Calculated properties

According to r2SCAN on HSE06 geometries, Ga on Al's site next to Li on Al's site in wurtzite AlN in P63mc (charge +1, spin 3/2, about Cs symmetry) has a total net spin on aluminum atoms of -0.01 electrons, a total net spin on gallium atoms of 0.00 electrons, a total net spin on lithium atoms of 0.12 electrons and a total net spin on nitrogen atoms of 2.89 electrons.